Calculated properties

Within r2SCAN+SOC, α-As₂Mg₃ is found to have a spin-orbit split-off energy of 0.27 eV, a valence-band spin-splitting energy of 0.00 meV, a linear-in-k valence-band spin-splitting parameter of 0.00 eV Å, a conduction-band spin splitting of 0.00 meV and a CB spin-splitting coefficient α of 0.00 eV Å.